Computed values

## NaNi2In2 (C2/m)
PET-OMat-S (machine-learned potential) results
wavenumber of the lowest-lying optical phonon at the Brillouin zone centre (negative if imaginary): 99.19 cm⁻¹

## tetragonal Co2 Ni3 (I4/mmm)
PET-OMat-S (machine-learned potential) results
wavenumber of the lowest-lying optical phonon at the Brillouin zone centre (negative if imaginary): 124.5 cm⁻¹

## PtCo3Pd (Imm2)
EAM (force field) results
wavenumber of the lowest-lying optical phonon at the Brillouin zone centre (negative if imaginary): 72.00 cm⁻¹

## hexagonal Ga2 La1 (P6/mmm), (11-20)-plane biaxial strain: -2.4%
PET-MAD-S 1.6 (machine-learned potential) results
wavenumber of the lowest-lying optical phonon at the Brillouin zone centre (negative if imaginary): -50.82 cm⁻¹

## trigonal As1 Pd2 Te3 (P-3m1)
PET-OMat-S (machine-learned potential) results
wavenumber of the lowest-lying optical phonon at the Brillouin zone centre (negative if imaginary): 51.20 cm⁻¹

## tetragonal B1 In1 P1 Sb1 (P-4m2)
PET-MAD-S 1.6 (machine-learned potential) results
wavenumber of the lowest-lying optical phonon at the Brillouin zone centre (negative if imaginary): 17.79 cm⁻¹

## tetragonal Ag1 Lu1 P2 (P4/nmm)
MACE-MPA-0 (machine-learned potential) results
wavenumber of the lowest-lying optical phonon at the Brillouin zone centre (negative if imaginary): -254.9 cm⁻¹

## tetragonal Ba2 Bi5 Sn1 (I4mm)
PBEsol results
wavenumber of the lowest-lying optical phonon at the Brillouin zone centre (negative if imaginary): 31.27 cm⁻¹

## tetragonal Ge1 N8 Si4 Sn1 (I-4)
PBEsol results
wavenumber of the lowest-lying optical phonon at the Brillouin zone centre (negative if imaginary): 141.3 cm⁻¹

## post-aragonite SrCO3 (Pmmn)
MACE-MPA-0 (machine-learned potential) results
wavenumber of the lowest-lying optical phonon at the Brillouin zone centre (negative if imaginary): -83.71 cm⁻¹

## triclinic C23H11F5O2S2 (P-1), under 1.5 GPa pressure
rVV10 results
wavenumber of the lowest-lying optical phonon at the Brillouin zone centre (negative if imaginary): 35.74 cm⁻¹

## NaNi2Ga (P63/mmc)
SevenNet-l3i5 (machine-learned potential) results
wavenumber of the lowest-lying optical phonon at the Brillouin zone centre (negative if imaginary): 21.86 cm⁻¹